At the r2SCAN meta-GGA level, Pd12ZrY3 (P4/mmm) shows an electrical resistivity of a square nanowire 8 nm wide at room temperature (r2SCAN, with any SOC correction) of 18.4 micro-ohm cm, an electron momentum relaxation time at room temperature (Drude model) of 36.3 fs, a phonon-limited resistivity at 77 K from the Ziman formula (r2SCAN, including any spin-orbit correction) of 1.42 micro-ohm cm, a r2SCAN plasma frequency of 3.98 eV, a temperature coefficient of the phonon-limited resistivity at room temperature (r2SCAN, with any spin-orbit correction) of 0.356 % per K and a r2SCAN electrical resistivity anisotropy ratio (max/min, including any SOC correction) of 1.00. At the r2SCAN meta-GGA level, Pd6Ba2As5 (I4/mmm) shows an electrical resistivity of a square nanowire 8 nm wide at room temperature (r2SCAN, with any SOC correction) of 60.4 micro-ohm cm, a τ_Drude (300 K, r2SCAN, SOC-corrected where applicable) of 3.6 fs, a phonon-limited resistivity at 77 K from the Ziman formula (r2SCAN, including any spin-orbit correction) of 16.68 micro-ohm cm, a plasma frequency (r2SCAN, with any SOC correction) of 4.19 eV, a temperature coefficient of the phonon-limited resistivity at room temperature (r2SCAN, with any spin-orbit correction) of 0.343 % per K and a r2SCAN electrical resistivity anisotropy ratio (max/min, including any SOC correction) of 7.43. According to r2SCAN meta-GGA, Ti2ScN3 (Immm) has an electrical resistivity of a square nanowire 8 nm wide at room temperature (r2SCAN, with any SOC correction) of 25.2 micro-ohm cm, a τ_Drude (300 K, r2SCAN, SOC-corrected where applicable) of 7.0 fs, a phonon-limited resistivity at 77 K from the Ziman formula (r2SCAN, including any spin-orbit correction) of 1.26 micro-ohm cm, a plasma frequency (r2SCAN, with any SOC correction) of 6.08 eV, a temperature coefficient of the phonon-limited resistivity at room temperature (r2SCAN, with any spin-orbit correction) of 0.454 % per K and a r2SCAN electrical resistivity anisotropy ratio (max/min, including any SOC correction) of 1.31. At the r2SCAN meta-GGA level, A15 V3As shows an electrical resistivity of a square nanowire 8 nm wide at room temperature (r2SCAN, with any SOC correction) of 101.6 micro-ohm cm, a τ_Drude (300 K, r2SCAN, SOC-corrected where applicable) of 12.6 fs, a phonon-limited resistivity at 77 K from the Ziman formula (r2SCAN, including any spin-orbit correction) of 5.51 micro-ohm cm, a plasma frequency (r2SCAN, with any SOC correction) of 2.27 eV, a temperature coefficient of the phonon-limited resistivity at room temperature (r2SCAN, with any spin-orbit correction) of 0.408 % per K and a r2SCAN electrical resistivity anisotropy ratio (max/min, including any SOC correction) of 1.00. At the r2SCAN meta-GGA level, TiSc3N4 (Cmmm) shows an electrical resistivity of a square nanowire 8 nm wide at room temperature (r2SCAN, with any SOC correction) of 26.7 micro-ohm cm, an electron momentum relaxation time at room temperature (Drude model) of 14.94 fs, a phonon-limited resistivity at 77 K from the Ziman formula (r2SCAN, including any spin-orbit correction) of 0.73 micro-ohm cm, a r2SCAN plasma frequency of 4.69 eV, a temperature coefficient of the phonon-limited resistivity at room temperature (r2SCAN, with any spin-orbit correction) of 0.494 % per K and a r2SCAN electrical resistivity anisotropy ratio (max/min, including any SOC correction) of 1.18. According to r2SCAN meta-GGA, Zr3GeSi (Cmmm) has an electrical resistivity of a square nanowire 8 nm wide at room temperature (r2SCAN, with any SOC correction) of 48.7 micro-ohm cm, a τ_Drude (300 K, r2SCAN, SOC-corrected where applicable) of 10.9 fs, a Ziman resistivity ρe-ph at T = 77 K of 5.19 micro-ohm cm, a plasma frequency (r2SCAN, with any SOC correction) of 3.41 eV, a temperature coefficient of the phonon-limited resistivity at room temperature (r2SCAN, with any spin-orbit correction) of 0.373 % per K and a r2SCAN electrical resistivity anisotropy ratio (max/min, including any SOC correction) of 1.17. According to r2SCAN meta-GGA, Pr3As2S (Immm) has an electrical resistivity of a square nanowire 8 nm wide at room temperature (r2SCAN, with any SOC correction) of 39.3 micro-ohm cm, an electron momentum relaxation time at room temperature (Drude model) of 13.8 fs, a phonon-limited resistivity at 77 K from the Ziman formula (r2SCAN, including any spin-orbit correction) of 3.32 micro-ohm cm, a r2SCAN plasma frequency of 4.08 eV, a temperature coefficient of the phonon-limited resistivity at room temperature (r2SCAN, with any spin-orbit correction) of 0.361 % per K and a r2SCAN electrical resistivity anisotropy ratio (max/min, including any SOC correction) of 1.06. At the r2SCAN meta-GGA level, In8Ag4K (I4/mmm) shows an electrical resistivity of a square nanowire 8 nm wide at room temperature (r2SCAN, with any SOC correction) of 37.0 micro-ohm cm, a τ_Drude (300 K, r2SCAN, SOC-corrected where applicable) of 7.2 fs, a Ziman resistivity ρe-ph at T = 77 K of 5.76 micro-ohm cm, a plasma frequency (r2SCAN, with any SOC correction) of 5.18 eV, a temperature coefficient of the phonon-limited resistivity at room temperature (r2SCAN, with any spin-orbit correction) of 0.340 % per K and a r2SCAN electrical resistivity anisotropy ratio (max/min, including any SOC correction) of 1.22. According to r2SCAN meta-GGA, Sc8N5 (R-3m) has an electrical resistivity of a square nanowire 8 nm wide at room temperature (r2SCAN, with any SOC correction) of 36.6 micro-ohm cm, a τ_Drude (300 K, r2SCAN, SOC-corrected where applicable) of 15.0 fs, a phonon-limited resistivity at 77 K from the Ziman formula (r2SCAN, including any spin-orbit correction) of 1.99 micro-ohm cm, a plasma frequency (r2SCAN, with any SOC correction) of 3.06 eV, a temperature coefficient of the phonon-limited resistivity at room temperature (r2SCAN, with any spin-orbit correction) of 0.451 % per K and a r2SCAN electrical resistivity anisotropy ratio (max/min, including any SOC correction) of 9.85. According to r2SCAN meta-GGA, Ga4Ca2Sr (Immm) (spin-orbit: if heavy) has an electrical resistivity of a square nanowire 8 nm wide at room temperature (r2SCAN, with any SOC correction) of 45.3 micro-ohm cm. According to r2SCAN meta-GGA, NiLaSi2 (Cmcm) has an electrical resistivity of a square nanowire 8 nm wide at room temperature (r2SCAN, with any SOC correction) of 30.8 micro-ohm cm, a τ_Drude (300 K, r2SCAN, SOC-corrected where applicable) of 11.1 fs, a phonon-limited resistivity at 77 K from the Ziman formula (r2SCAN, including any spin-orbit correction) of 2.85 micro-ohm cm, a plasma frequency (r2SCAN, with any SOC correction) of 4.32 eV, a temperature coefficient of the phonon-limited resistivity at room temperature (r2SCAN, with any spin-orbit correction) of 0.384 % per K and a r2SCAN electrical resistivity anisotropy ratio (max/min, including any SOC correction) of 2.33. According to r2SCAN meta-GGA, Al2CuCa2 (Immm) has an electrical resistivity of a square nanowire 8 nm wide at room temperature (r2SCAN, with any SOC correction) of 22.8 micro-ohm cm, a τ_Drude (300 K, r2SCAN, SOC-corrected where applicable) of 15.5 fs, a phonon-limited resistivity at 77 K from the Ziman formula (r2SCAN, including any spin-orbit correction) of 2.74 micro-ohm cm, a plasma frequency (r2SCAN, with any SOC correction) of 4.03 eV, a temperature coefficient of the phonon-limited resistivity at room temperature (r2SCAN, with any spin-orbit correction) of 0.372 % per K and a r2SCAN electrical resistivity anisotropy ratio (max/min, including any SOC correction) of 2.87. According to r2SCAN meta-GGA, ScBC (P6_3/mmc) has an electrical resistivity of a square nanowire 8 nm wide at room temperature (r2SCAN, with any SOC correction) of 22.0 micro-ohm cm, a τ_Drude (300 K, r2SCAN, SOC-corrected where applicable) of 34.5 fs, a phonon-limited resistivity at 77 K from the Ziman formula (r2SCAN, including any spin-orbit correction) of 0.16 micro-ohm cm, a plasma frequency (r2SCAN, with any SOC correction) of 4.69 eV, a temperature coefficient of the phonon-limited resistivity at room temperature (r2SCAN, with any spin-orbit correction) of 0.561 % per K and a ratio of the largest to the smallest principal resistivity of 1.14. At the r2SCAN meta-GGA level, Zr8C3O2 (C2/m) shows an electrical resistivity of a square nanowire 8 nm wide at room temperature (r2SCAN, with any SOC correction) of 76.0 micro-ohm cm, a τ_Drude (300 K, r2SCAN, SOC-corrected where applicable) of 8.8 fs, a phonon-limited resistivity at 77 K from the Ziman formula (r2SCAN, including any spin-orbit correction) of 10.75 micro-ohm cm, a plasma frequency (r2SCAN, with any SOC correction) of 2.48 eV, a temperature coefficient of the phonon-limited resistivity at room temperature (r2SCAN, with any spin-orbit correction) of 0.399 % per K and a r2SCAN electrical resistivity anisotropy ratio (max/min, including any SOC correction) of 2.39. At the r2SCAN meta-GGA level, MoP (Pnma) shows an electrical resistivity of a square nanowire 8 nm wide at room temperature (r2SCAN, with any SOC correction) of 44.1 micro-ohm cm, an electron momentum relaxation time at room temperature (Drude model) of 9.6 fs, a phonon-limited resistivity at 77 K from the Ziman formula (r2SCAN, including any spin-orbit correction) of 4.69 micro-ohm cm, a r2SCAN plasma frequency of 3.46 eV, a temperature coefficient of the phonon-limited resistivity at room temperature (r2SCAN, with any spin-orbit correction) of 0.389 % per K and a r2SCAN electrical resistivity anisotropy ratio (max/min, including any SOC correction) of 2.21. According to r2SCAN meta-GGA, Cu4LaCa (Imm2) (spin-orbit: if heavy) has an electrical resistivity of a square nanowire 8 nm wide at room temperature (r2SCAN, with any SOC correction) of 33.4 micro-ohm cm.